| Compound | Space group | Method | Result |
|---|---|---|---|
| α-barium hexafluorozirconate | - | r2SCAN | number of 5p electrons per barium atom in filled states 6.0; band center ε_5p − E_VBM of occupied Ba states -8.23 eV; number of 4d electrons per zirconium atom in filled states 1.5; band center ε_4d − E_VBM of occupied Zr states -2.57 eV; number of 2p electrons per fluorine atom in filled states 5.6; band center ε_2p − E_VBM of occupied F states -1.36 eV |
| La4Rh3Au | Pmm2 | r2SCAN | number of 5d electrons per gold atom in filled states 9.5; centre of gravity of the occupied Au 5d states with respect to the Fermi energy -5.30 eV |
| K2SeS2O6 | P21/c | r2SCAN | number of 2p electrons per oxygen atom in filled states 4.9; band center ε_2p − E_VBM of occupied O states -3.64 eV |
| La6AsSe3S2 | C2/m | r2SCAN+rVV10 | number of 5d electrons per lanthanum atom in filled states 2.1; number of 4f electrons per lanthanum atom in filled states 0.2; centre of gravity of the occupied La 4f states with respect to the Fermi energy -2.38 eV; number of 4s electrons per arsenic atom in filled states 1.4; centre of gravity of the occupied As 4s states with respect to the Fermi energy -10.68 eV; number of 4p electrons per arsenic atom in filled states 3.7 |
| C8H10Br2CdN6O2 | P-1 | r2SCAN+rVV10 | number of 2p electrons per nitrogen atom in filled states 4.0; band center ε_2p − E_VBM of occupied N states -5.46 eV; number of 1s electrons per hydrogen atom in filled states 0.6; band center ε_1s − E_VBM of occupied H states -7.04 eV; number of 4p electrons per bromine atom in filled states 5.7; band center ε_4p − E_VBM of occupied Br states -0.92 eV |
| C16H13ClO2 | P21 | r2SCAN+rVV10 | number of 3p electrons per chlorine atom in filled states 5.1; band center ε_3p − E_VBM of occupied Cl states -3.61 eV |
| GaRh3O6 | P2/m | r2SCAN | number of 4s electrons per gallium atom in filled states 0.6; centre of gravity of the occupied Ga 4s states with respect to the Fermi energy -6.85 eV; number of 4p electrons per gallium atom in filled states 0.7; centre of gravity of the occupied Ga 4p states with respect to the Fermi energy -5.50 eV; number of 4d electrons per rhodium atom in filled states 7.3; centre of gravity of the occupied Rh 4d states with respect to the Fermi energy -2.78 eV |
| Sc2AsS | R-3m | r2SCAN | number of 3p electrons per sulfur atom in filled states 4.8; centre of gravity of the occupied S 3p states with respect to the Fermi energy -5.40 eV |